Computed values

1. MoGaAs (#107): LDA volume 14.6 Å³ per atom
2. ScYO3 (#161), uniaxial strain ∥ [0001]: -2.25%: PET-MAD-S 1.6 (machine-learned potential) volume 12.7 Å³ per atom